DFT results

[RPBE on rescaled r2SCAN geometries] Ru (P6_3/mmc), Cu-Cl pair (Cu on Ru's site and Cl off-centre on a vacant Ru site), supercell of 96 sites, pair distance 3.50 Å, ideal sites 3.79 Å apart, 2 shared host neighbours, Cl with 3 neighbouring Ru (remark: the same calculation in r2SCAN missed its lab check on indium's pairs in Cu and Ag; may include binding to the vacancy beside Cl): pair binding energy (positive when binding is favorable) = 0.016 eV
[DFT (r2SCAN)] Cu (Fm-3m, No. 225), substitutional Zr-Cl pair (both on Cu sites), 108-site supercell, 4.00 Å apart, on lattice sites 3.57 Å apart, sharing no host neighbours (remark: this method missed its lab check on indium's pairs in Cu and Ag): pair binding energy (positive when binding is favorable) = -0.183 eV
[DFT (r2SCAN)] Mo (Im-3m, No. 229), complex of substitutional Ru_Mo with off-centre F_Mo, 108-site supercell, 3.75 Å apart, on lattice sites 4.46 Å apart, sharing 2 host neighbours, F beside 5 Mo (remark: this method missed its lab check on indium's pairs in Cu and Ag; may include binding to the vacancy beside F): pair binding energy (positive when binding is favorable) = 0.067 eV